trigonal Rb3Li2PuF9 in P-3m1, No. 164 by r2SCAN shifted to the HSE06 gap -> refractive index at 589 nm (across c) 1.47, refractive index at 589 nm (along c) 1.50
tetragonal Cs3MnI5 in I4/mcm, No. 140 by r2SCAN+U+rVV10 -> net moment 0.6 μB per atom